Simulation summary

According to RPBE, SnTi2SrO6 (P4/mmm) has a calculated band gap of 1.6 eV.